| Compound | Case | Theory | Remark | Mean In 1s core-level binding-energy shift in the initial-state approximation for the 3 sites bonded to 4 O, with respect to the mean of all In sites [eV] | Mean In 1s core-level binding-energy shift in the initial-state approximation for the 22 sites bonded to 5 O, with respect to the mean of all In sites [eV] | Mean In 1s core-level binding-energy shift in the initial-state approximation for the 35 sites bonded to 6 O, with respect to the mean of all In sites [eV] |
|---|---|---|---|---|---|---|
| amorphous In-Zn-O with In:Zn = 5:1 | 60 In atoms, pristine, quenched model 4 | DFT (r2SCAN) | not checked against measurements; a learned potential made the glass | 0.39 | 0.08 | -0.09 |